CaBaSi (3 3 1) (F4̄3m, No. 216) by r2SCAN+rVV10 -> surface energy σ 0.60 J m⁻²
Sc₆NiMgO₁₂ (R3̄, No. 148), temperature: 300 by r2SCAN meta-GGA -> lattice contribution to the c-axis thermal conductivity at 300 K from Boltzmann transport theory at the r2SCAN level 18.16 W/(m·K)
Al₂GaFeMg₂O₈ (P222₁, No. 17) by r2SCAN+U -> E_f -2.79 eV/atom
NiAg₂TeO₆ (R3, No. 146), temperature: 300 by HSE06 hybrid DFT -> lattice part of the thermal conductivity parallel to c at 300 K (Boltzmann transport theory, HSE06 hybrid DFT) 1.12 W/(m·K)
TiHf₃O₂N₄ (Ibca, No. 73), gap: HSE06, wavelength: 2000, pitch: 900, height: 1000 by r2SCAN with the gap of HSE06, with independent particles -> film refractive index at 2000 nm 2.67, Im(ñ) of the film at 2000 nm 0.00
LiAsP2S6 (R3) by r2SCAN meta-GGA -> net spin moment 0.00 Bohr magnetons per atom
CdHfP₂ (P3m1, No. 156) by r2SCANh -> calculated smallest valence-to-conduction band separation at the same k-point 1.04 eV, volumetric mass density 6.73 g cm⁻³, signed distance to the hull of all other phases (positive above) 129 meV atom⁻¹
indium monoantimonide-IV (1 0 0) (Cmcm, No. 63) by r2SCAN+rVV10 -> E_vac − EF 4.27 eV [experiment: InSb (zinc blende, F-43m): work function = 4.77 eV]
YAg3OBr4 (P4/nmm) by r2SCAN with the gap of HSE06, with independent particles -> Im(ñ) of the film at 193 nm 1.14, film refractive index at 193 nm 2.11
SnRb₂Te₄ (P2₁/m, No. 11) by r2SCAN meta-GGA -> high-frequency dielectric constant ε∞ (r2SCAN) 7.19
C15 TaV2 (Fd-3m) by r2SCAN meta-GGA -> signed distance to the hull of all other phases (positive above) 15 meV atom⁻¹, total DOS at the Fermi energy 1.72 per eV per atom
NbS2 (R-3m) by rev-vdW-DF2 -> atomic volume 19.3 A^3/atom
Os3Al2Ge2Si (P-4n2) by HSE06 hybrid DFT -> calculated smallest valence-to-conduction band separation at the same k-point 1.31 eV, volumetric mass density 11.50 g cm⁻³, signed distance to the hull of all other phases (positive above) 22 meV atom⁻¹
PtNiO₄ (I4₁md, No. 109) by r2SCAN+U -> largest site-resolved magnetic moment 1.33 Bohr magnetons, magnetization 0.44 T, spin polarization ratio at the Fermi energy (absolute value) 8 %, min(E_non-FM) − EFM 38 meV per magnetic atom
AgAl2SbTe2 (I-4m2), temperature: 300 by Boltzmann equation in r2SCAN+rVV10 -> average lattice thermal conductivity at 300 K from the Boltzmann transport equation with r2SCAN 2.96 W/(m·K), lowest directional κL at 300 K (r2SCAN+vdW) 1.34 W/(m·K), ratio of the largest to the smallest principal lattice thermal conductivity at 300 K in r2SCAN with van der Waals interactions 2.8, mean phonon Γ/ω (r2SCAN+vdW, 300 K) 2.0 %, Wigner coherence term as a fraction of the total lattice thermal conductivity at 300 K (r2SCAN, Boltzmann transport) 2.15 %
GaNi₃Ge₂ (P6/mmm, No. 191) by DFT (PBEsol) -> E_f -0.38 eV/atom
In₂KO₃ (I4/mmm, No. 139) by r2SCAN meta-GGA -> modulus of rigidity (G) 24 GPa, E 66 GPa
Ga2Al2Hf3Sn2O16 (C2/m) by r2SCAN meta-GGA -> net spin moment 0.00 Bohr magnetons per atom
Sc3MoN4 (P2/c) by r2SCAN meta-GGA -> largest site-resolved magnetic moment 0.93 Bohr magnetons, magnetization 0.00 T
PdSiSe (Pca2₁, No. 29), temperature: 900, bands: hse06, carriers: holes, doping: 19 by strained cells' levels (r2SCAN, without spin-orbit coupling) -> hole deformation potential 1.9 eV
BaPrCuS3 (Cmcm), (132) surface by r2SCAN+rVV10 -> surface energy σ 0.80 J m⁻²
Sb₂TeSe₂ (R3̄m, No. 166) by r2SCAN+rVV10 -> net spin moment 0.00 Bohr magnetons per atom
CuGeP₂ (Pmc2₁, No. 26) by r2SCAN meta-GGA -> atomic volume 18.5 A^3/atom
MgSi8C8 (P-6m2), (0001) surface by DFT (PBEsol) (remark: may be polar) -> surface energy σ 1.82 J m⁻²